| compound | space group | case | theory | remark | result |
|---|---|---|---|---|---|
| orthorhombic Al1 Ca4 Cd1 Pt4 | No. 59 | 2 + 2 superlattice | r²SCAN-L | doubtful: it includes the strain energy of another functional's geometry | formation energy -0.94 eV per atom |
| Zn2HfSnO6 | R3 | 1 + 1 superlattice | HSE06 | - | density 7.636 g/cm³; mean distance to the nearest neighbour 2.008 Å; lattice constant a 5.273 Å; mean distance from Sn to its 6 nearest neighbours 2.065 Å; mean distance from Hf to its 6 nearest neighbours 2.079 Å |